At the HISS level, an O vacancy with added 2 H near the interface of amorphous SiO2 on amorphous InGaZnO4 (model 2) (1.2 Å into the amorphous InGaZnO4 from interface 1) (remark: one site in one model; one charge is only metastable; the passivant doesn't stay bonded at the defect; the defect moves or rebonds away from this site; includes a wider rearrangement of the stack; an unsure charge correction; the same calculation in HSE06 missed its lab check) shows an Et − Ev (+4/+3), a-InGaZnO4 of 7.49 eV and an Et − Ev (+4/+2), a-InGaZnO4 of 4.63 eV.

According to r²SCAN, a complex of Ge incorporated on the Si sublattice and Ge incorporated on the Si sublattice in beta-Si3N4 (No. 176) (in the q = -2 charge state) has a Bader charge on a single N atom at 3.2 Å from the defect centre of -2.33 e, a mean Bader charge per atom for 3 Si atoms lying 3.5 Å from the defect center of 3.10 e, a Bader charge on a single N atom at 3.6 Å from the defect centre of -2.13 e, a Bader charge on a single Si atom at 3.6 Å from the defect centre of 3.09 e and a Bader charge on a single Si atom at 3.8 Å from the defect centre of 3.11 e.

According to r2SCAN with semicore states, an O atom (bonded to 1 In, 1 Ga and 1 Zn at 1.82 to 2.15 Å) in a-InGaZnO4 cooled at a rate of 3 × 10¹² K/s (defect-free, melt-quenched sample 6) (remark: such values missed their lab check; a learned potential made the glass) has a ¹⁷O C_Q of 3.41 MHz.

According to r²SCAN, the recoil ejection of ZrCl from the surface of monoclinic ZrO2(-111), initially bare, with O replaced by 2 Cl at 3.0 per nm² (outward-normal kick to the whole ZrCl group incl. shared ligands, 4 Zr-O, 1 Zr-Cl and 1 Cl-Zr bonds to the surface, Zr 2.35 Å below the highest atom, 1.33 nm² cell, 0 K) has a pre-recoil average Bader net charge of the chlorine atoms bonded to it of -0.71 e, a pre-recoil average Bader net charge of the oxygen atoms bonded to it of -1.31 e and a pre-recoil average Bader net charge of the zirconium atoms bonded to it of 2.62 e.

According to HSE06 ΔSCF on r2SCAN geometries, an O atom (neighbours Ga at 1.88 Å (which has 4 O), In at 2.20 Å (5 O), In at 2.22 Å (6 O), In at 2.32 Å (6 O)) in amorphous InGaZnO_x (In/Ga/Zn molar ratio 4/1/1) (defect-free, melt-quenched sample 7) (remark: not checked against measurements; a learned potential made the glass) has an O 1s core-level shift (CLS) from the mean O binding energy in the pristine film of 0.44 eV.

According to rev-vdW-DF2//r2SCAN+rVV10, the reaction 1/2 Br2(g) → Br(surface) on initially bare W(110), after adsorbing 7.1 Br per nm² (0.85 nm² cell) (remark: r2SCAN+rVV10 missed its lab check) has an average reaction energy from zero to this coverage of -2.45 eV and an average ΔE of reaction over the coverage range from 4.7 per nm² to the present coverage of -2.08 eV.

According to rev-vdW-DF2, Rh replacing one Ni atom at a depth of 0.7 Å in Ni-terminated δ-Ni2Si(100) (indices refer to a cell with b < a < c) has a Rh height above the topmost atoms of the clean surface of -0.51 Å, a Rh displacement from the ideal lattice site of 0.17 Å, a Rh–Si nearest-neighbour distance of 2.32 Å, a Rh–Ni nearest-neighbour distance of 2.61 Å, a net Bader charge of Rh of -0.90 e and a largest atomic displacement in the host lattice of 0.10 Å.

At the r2SCAN+rVV10 level, wurtzite GaN with Ca on 4.17% of the cation sites and Ge on 4.17% of the cation sites (stress-free, one quasi-random Ga44Ca2Ge2N48 cell, lowest unconstrained path found for polarization reversal in 48 formula units) (remark: not checked against measurements) shows a barrier height for polarization switching of 111.3 meV per formula unit.